Calculated properties

Pb2SSe (R-3m); PBEsol; volume: 27.0 Å3/atom